First-principles data

crystal; space group; method; V/N [Å³ per atom]
Ga₈AsN₇; No. 156; GFN1-xTB (tight binding); 14.1